Task: estimate the r2SCAN result for Ag2 Au1 In1 [F222, No. 22] (remark: doubtful: it includes the strain energy of another functional's geometry).
Answer: energy of mixing from Au3In and Ag3In in the I4/mmm structure -39.67 meV/atom